Formula; Space group; Functional; Result
barium iridium silicide BaIrSi3; I4mm; DFT (r2SCAN); "logarithmic average phonon frequency ω_log in r2SCAN 19.7 meV; λ_L (clean limit, r2SCAN) 58 nm; ξ_clean (r²SCAN) 524 nm; r2SCAN superconducting gap anisotropy on the Fermi surface 39 %; λ⟨ω²⟩ (r2SCAN) 281 meV²"
As1 O1 Rh1; P212121; DFT-PBE; volume 14 Å3/atom
CaZn2As2; P-3m1; G0W0 with spin-orbit coupling; calculated bandgap energy 1.3 eV
Zr3TeSe; I4mm; DFT (r2SCAN); volume 24 Å3/atom
chromium trioxide; Cmcm; r²SCAN+rVV10; static dielectric constant ε_0 7
LuRh3O6; C2/m; DFT (r2SCAN); formation energy per atom -1.6 eV per atom
intermetallic Th6Pd5Au3; R3; PET-MAD, harmonic, on a structure that the potential relaxed and DFT didn't; "frequency of the softest zone-centre optic mode with a machine-learning interatomic potential (negative when imaginary) 25 cm⁻¹; MLIP highest zone-center phonon frequency without the non-analytical correction 140 cm⁻¹; lowest vibrational wavenumber among modes that double the unit cell (machine-learned force field, negative when imaginary) 17 cm⁻¹; MLIP minimum phonon frequency ω_min (negative if imaginary, otherwise 0) 0 cm⁻¹; MLIP maximum phonon frequency 140 cm⁻¹; MLIP-predicted mean phonon wavenumber 80 cm⁻¹"
scandium zirconium oxide Sc2Zr3O9; P-1; a learned potential, harmonic, on a structure that the potential relaxed and DFT didn't; "frequency of the softest zone-centre optic mode with a machine-learning interatomic potential (negative when imaginary) 32 cm⁻¹; MLIP highest zone-center phonon frequency without the non-analytical correction 779 cm⁻¹; lowest vibrational wavenumber among modes that double the unit cell (machine-learned force field, negative when imaginary) -25 cm⁻¹; MLIP minimum phonon frequency ω_min (negative if imaginary, otherwise 0) -25 cm⁻¹; MLIP maximum phonon frequency 821 cm⁻¹"